According to rev-vdW-DF2, H2O2 on the (111) surface of rhodium precovered with 3.0 PF3 species per nm² (simulation cell of 1.01 nm² in the surface plane) has a Bader charge on the adsorbate (net) of 0.00 e, a work-function difference between the surface with and without the adsorbate of 0.01 eV and an upper end of the adsorbate's harmonic vibrational spectrum of 3467 cm^-1.